DFT results

clean monoclinic ZrO2(-111) surface, C atom (in C3H5O2; bonded to 2 O and C) of reacted EtCOOH (split into C3H5O2 (on Zr) and H (on O)), at a coverage of 0.75/nm² by r2SCAN+rVV10 (remark: other products may be lower) -> d_min(C–O) 1.26 Å, longest C–O bond 1.28 Å, length of the C–C bond 1.50 Å, vertical position with respect to the top non-H surface atom prior to adsorption 1.3 Å